Computed values

r2SCAN predicts that Sr3STeSe (P2/m) has a density of 4.330 g/cm³, a mean distance to the nearest neighbour of 3.139 Å, a lattice constant a of 7.777 Å, a lattice constant b of 4.487 Å, a lattice constant c of 11.02 Å and a β of the conventional cell of 90.01 °.
HSE06 gives YScAlN$_3$ (Cm) a density of 4.814 g/cm³, a mean distance to the nearest neighbour of 2.127 Å, a lattice constant a of 16.34 Å, a lattice constant b of 3.145 Å, a lattice constant c of 5.720 Å and a β of the conventional cell of 107.8 °.
r2SCAN gives TiNb5Mo4Co2 (I4mm) a density of 8.923 g/cm³, a mean distance to the nearest neighbour of 2.716 Å, a lattice constant a of 4.494 Å, a lattice constant c of 18.69 Å, a mean distance from Ti to its 8 nearest neighbours of 2.711 Å and a mean distance from Nb to its 8 nearest neighbours of 2.739 Å.
r2SCAN gives Pd$_4$Pt$_4$In (I4/mmm) a density of 15.75 g/cm³, a mean distance to the nearest neighbour of 2.774 Å, a lattice constant a of 8.464 Å, a lattice constant c of 3.886 Å, a mean distance from Pt to its 12 nearest neighbours of 2.792 Å and a mean distance from Pd to its 12 nearest neighbours of 2.800 Å.
PBEsol predicts that Fe8In (C2/m) has a density of 8.651 g/cm³, a mean distance to the nearest neighbour of 2.400 Å and a mean distance from In to its 8 nearest neighbours of 2.603 Å.
r2SCAN predicts that In$_4$Al$_2$P$_2$SbAs$_3$ (Pm) has a density of 4.796 g/cm³, a mean distance to the nearest neighbour of 2.519 Å, a lattice constant a of 7.299 Å, a lattice constant b of 4.217 Å, a lattice constant c of 10.37 Å and a β of the conventional cell of 90.05 °.
HSE06 predicts that ordered In$_{0.2}$Al$_{0.8}$As$_{0.2}$Sb$_{0.6}$P$_{0.2}$ (Cm) has a density of 4.253 g/cm³, a mean distance to the nearest neighbour of 2.529 Å, a lattice constant a of 22.07 Å, a lattice constant b of 4.248 Å, a lattice constant c of 5.999 Å and a β of the conventional cell of 105.5 °.
r2SCAN predicts that Nb2Mo5W (Immm) has a density of 10.89 g/cm³, a mean distance to the nearest neighbour of 2.743 Å, a lattice constant a of 3.186 Å, a lattice constant b of 4.499 Å, a lattice constant c of 18.07 Å and a mean distance from Mo to its 8 nearest neighbours of 2.757 Å.
PBEsol gives Ba$_2$UMnS$_5$O (I4mm) a density of 5.543 g/cm³, a mean distance to the nearest neighbour of 2.483 Å, a lattice constant a of 7.087 Å, a lattice constant c of 8.874 Å, a mean distance from O to its 2 nearest neighbours of 2.014 Å and a mean distance from S to its 2 nearest neighbours of 2.496 Å.
r2SCAN gives TiHf5Zr3 (P-62m) a density of 10.29 g/cm³, a mean distance to the nearest neighbour of 2.913 Å, a lattice constant a of 8.577 Å, a lattice constant c of 3.074 Å, a mean distance from Zr to its 11 nearest neighbours of 3.109 Å and a mean distance from Hf to its 11 nearest neighbours of 3.155 Å.
r2SCAN predicts that La2IrRu2Ni (C2/m) has a density of 11.07 g/cm³, a mean distance to the nearest neighbour of 2.758 Å, a lattice constant a of 9.431 Å, a lattice constant b of 5.103 Å, a lattice constant c of 5.389 Å and a β of the conventional cell of 122.3 °.
PBEsol predicts that Ag$_3$AuSn$_4$Sb$_4$ (P$\bar{4}$3m) has a density of 8.052 g/cm³, a mean distance to the nearest neighbour of 2.903 Å, a lattice constant a of 6.737 Å, a mean distance from Ag to its 8 nearest neighbours of 2.924 Å and a mean distance from Au to its 8 nearest neighbours of 2.897 Å.
HSE06 predicts that ordered RbO$_2$I$_{0.25}$Cl$_{0.75}$ (Imm2) has a density of 3.398 g/cm³, a mean distance to the nearest neighbour of 1.962 Å, a lattice constant a of 6.472 Å, a lattice constant b of 15.91 Å, a lattice constant c of 6.672 Å and a mean distance from Cl to its 2 nearest neighbours of 1.554 Å.
r2SCAN gives Cs$_2$CuMnI$_5$Cl (Fmm2) a density of 4.523 g/cm³, a mean distance to the nearest neighbour of 2.821 Å, a lattice constant a of 11.27 Å, a lattice constant b of 11.88 Å, a lattice constant c of 11.56 Å and a mean distance from Cl to its nearest neighbour of 2.277 Å.
r2SCAN gives Mg$_2$In$_4$AlZnSn$_4$ (I222) a density of 5.994 g/cm³, a mean distance to the nearest neighbour of 2.923 Å, a lattice constant a of 6.485 Å, a lattice constant b of 6.493 Å, a lattice constant c of 14.15 Å and a mean distance from Zn to its 12 nearest neighbours of 3.116 Å.
r2SCAN predicts that TaPtGe (Pnma) has a density of 15.53 g/cm³, a mean distance to the nearest neighbour of 2.520 Å, a lattice constant a of 6.539 Å, a lattice constant b of 3.836 Å, a lattice constant c of 7.648 Å and a mean distance from Ge to its 9 nearest neighbours of 2.653 Å.